First-principles data

* a-In–Ga–Zn–O with cation ratio In:Ga:Zn = 1:3:2, O atom (bonded to 1 Ga and 3 Zn; 2.88 Å from the defect) at interstitial H (charge -1; as H on metal; nearest metals Zn at 1.6 Å, Ga at 1.9 Å, Ga at 2.7 Å, Zn at 2.7 Å and Zn at 3.6 Å): HSE06 on r2SCAN geometries (remark: such values missed their lab check; a learned potential made the glass; usually not the lowest form at this charge) quadrupole coupling C_Q of ¹⁷O 3.49 MHz
* Cr at the coincidence interface of Cu(111) with Ru(0001), substituting on the most compressed Cu site, one solute atom per 0.72 nm², matched at 13:12 surface cells, rotated by 16.1°, Ru strained by -2.7% and -2.7%: DFT (r2SCAN) (remark: not checked against measurements; an idealized interface, with no sites tried inside the Ru) segregation energy from a substitutional site in bulk Cu (negative if bound) 0.08 eV
* hydroxylated monoclinic HfO2(001), with 7.6 bridging OH per nm², N atom (in C4H12HfN2; bonded to 2 C and Hf, and to Hf of the surface) of the adsorbed product of the step O-H* + O-Hf(NMe2)3* → (O)2Hf(NMe2)2* + HNMe2 (earlier: Hf(NMe2)4 binds at O-H and loses NMe2 as HNMe2), coverage 0.95 per nm²: HSE06 ΔSCF on r2SCAN+rVV10 geometries (remark: not checked against measurements; the product may have lower forms) core-level N 1s binding-energy shift (relative to N bonded to 2 C and Hf in gaseous Hf(NMe2)4) 0.14 eV
* 1T-HfS2 (P-3m1), interstitial Fe: r2SCAN+rVV10 with HSE06 band edges (remark: a lower state may be missing; less sure for a partly filled d or f shell; a charge may not be stable) transition level above valence band (+3/+2) 0.09 eV, transition level below conduction band (+3/+2) 1.76 eV